Computed values

VTaCSe2 in P3m1, sheet, 1 layer by rVV10 -> cleavage energy 0.50 J/m²
CuAl in P21/m, (010) facet, film 6.0 angstroms in thickness by DFT-r2SCAN -> density of states N(E) averaged over approximately EF ± 0.2 eV 0.432 states/eV per atom
ZrAg2 in I4/mmm, Ta substituting for Zr, 1 in 9 by DFT-HSE06 -> density of states N(E) averaged over approximately EF ± 0.4 eV 0.350 states/eV per atom
ZnLi2GeS4 in Pc, aluminum atom occupying a germanium lattice site, site fraction 1/8 by DFT-r2SCAN -> unit-cell edge length a 6.246 Å, cell length b 6.534 Å, cell parameter along the c axis 10.02 Å, ⟨dNN⟩ (dopant site, 4-fold coordination) 2.250 Å, relative change in volume per atom -0.047 %
AuNb8 in I4/mmm, (100) facet, film 9.7 angstroms in thickness by r2SCAN+SOC -> density of states N(E) averaged over approximately EF ± 0.2 eV 1.204 states/eV per atom
ordered Rb2S0.5Se0.5 in P4/mmm, (101) facet, film 4.5 angstroms in thickness by DFT-HSE06 -> VBM depth below vacuum 3.36 eV
MgZn2S2Te in Imm2, (100) surface, 6.0 Å film by DFT-r2SCAN -> electron affinity 3.31 eV
RuBC in Amm2 by DFT-HSE06 -> mean atomic volume 8.9 Å^3/atom